[r2SCAN meta-GGA] SrBON in P21/c: net magnetic moment = 0.00 μB per atom
[r2SCAN meta-GGA] La3Si3Zn in Imm2: net magnetic moment = 0.00 μB per atom
[r2SCAN meta-GGA] N3SrTa2 in P6_3/mcm: net magnetic moment = 0.00 μB per atom
[vdW-DF3-opt2] Te4TiZr in P2/m: net magnetic moment = 0.00 μB per atom